When Sr3Cr2O6 in I4/mmm is calculated with derived from the RPA on the spins' coupling (on r²SCAN+U's orbitals) (remark: too small to rank the orders), the EFM − E_AFM for the lowest antiparallel configuration (RPA) is 1 meV per magnetic atom.

When CrTa18Nb4VS16 in Pm is calculated with r²SCAN+rVV10, the volumetric mass density is 9.86 g/cm³, the cohesive energy is 6.73 eV per atom and the D(EF) is 0.226 per eV per atom.

We ran DFT (r2SCAN) on Hf₂PdO₆ in R-3m, No. 166 and found that its formation energy from the elements is -2.47 eV per atom.

We ran hybrid DFT (HSE06) on TaAg₂XeF₁₁ in P1, No. 1 and found that its calculated minimum direct energy gap is 2.83 eV.

When CuBiSe₂ in P3m1, No. 156 is calculated with r²SCAN+rVV10, the volumetric mass density is 7.41 g/cm³, the decomposition energy (negative if stable) is 26 meV/atom and the cohesive energy is 3.33 eV per atom.

We ran hybrid DFT (HSE06) on BiSnHg₂Cs₃ in P2₁/m, No. 11 and found that its calculated VBM–CBM gap is 0.87 eV.

We ran r²SCAN+rVV10 on WGa₂N₄ in R-3, No. 148 and found that its magnetic moment per atom is 0.00 μB/atom.

We ran DFT (r2SCAN) on ZrSr₂Se₄ in P2₁/c, No. 14 and found that its formation energy from the elements is -1.96 eV per atom.